[optB88-vdW//rev-vdW-DF2] reaction NiCp(NO)* → Ni(NO)* + (Cp)* on Ni-terminated δ-Ni2Si(100) (axes b < a < c) precovered with 5.7 CH3 per nm², 1.05 nm² cell (remark: the same calculation in rev-vdW-DF2 missed its lab check on clean surfaces' barriers; the layer rearranges into a higher form than its reference, and a lower one may exist; the clean surface was searched harder than the layer; it binds differently on the clean surface): change in transition-state energy from the clean surface, with both energies relative to the gas = 1.65 eV